hydroxylated α-Al2O3(0001), with 15.3 bridging OH per nm², surface O atom (bonded to 2 Al, and to N of the adsorbate; accepting an H bond from O; level with the adsorbate-free surface's top heavy atom) beside reacted atomic N (turned into NH (with H from the slab, on O)), coverage 0.73 per nm²
functional: r²SCAN+rVV10
remark: other products may be lower
shortest bond length O-Al: 1.85 Å
longest bond length O-Al: 1.96 Å
bond length O-N (to the adsorbate): 1.35 Å
hydrogen-bond length from H to its acceptor (accepted from O): 2.20 Å